intermetallic CoPtSn8 in C222, orthorhombic; MACE-MPA-0 (machine-learned potential); transverse speed of sound in a polycrystal 1.676 km/s; elastic Debye temperature 195.4 K
magnesium cerium neodymium silicide Mg4CeNdSi4 in I4/mmm, tetragonal; SevenNet-0 (machine-learned potential); transverse speed of sound in a polycrystal 2.840 km/s; elastic Debye temperature 343.9 K
Rb2CdFCl3 in Immm, orthorhombic; PBEsol; transverse speed of sound in a polycrystal 1.689 km/s; elastic Debye temperature 187.8 K
BaSrGe4Sb4 in P2/m, monoclinic; SevenNet-0 (machine-learned potential); transverse speed of sound in a polycrystal 1.278 km/s; elastic Debye temperature 136.8 K
Ga5SbAs2Se3 in Pmm2, orthorhombic; PET-OMAD-S (machine-learned potential); transverse speed of sound in a polycrystal 2.114 km/s; elastic Debye temperature 239.7 K
Be2SnSiSb3As in P1, triclinic; PET-MAD-S 1.6 (machine-learned potential); transverse speed of sound in a polycrystal 2.737 km/s; elastic Debye temperature 310.0 K
BaCa4Te3Se2 in Cm, monoclinic; PET-OMAD-S (machine-learned potential); transverse speed of sound in a polycrystal 2.349 km/s; elastic Debye temperature 247.5 K
Ti6Mo2Al3Co in Cmmm; EAM (force field); transverse speed of sound in a polycrystal 2.445 km/s; elastic Debye temperature 319.6 K
Sr2CaMgCu4P4 in C2/m, monoclinic; PET-OMAD-S (machine-learned potential); transverse speed of sound in a polycrystal 3.113 km/s; elastic Debye temperature 391.2 K
Ba2Ru2AsPF2 in Imma, orthorhombic; PET-MAD-S 1.6 (machine-learned potential); transverse speed of sound in a polycrystal 2.474 km/s; elastic Debye temperature 301.2 K
calcium magnesium titanium oxide CaMgTi4O8 in Amm2, orthorhombic; PBEsol; transverse speed of sound in a polycrystal 4.478 km/s; elastic Debye temperature 689.6 K
gadolinium copper germanide GdCu2Ge2 in I4/mmm, tetragonal; PBEsol; transverse speed of sound in a polycrystal 2.678 km/s; elastic Debye temperature 348.4 K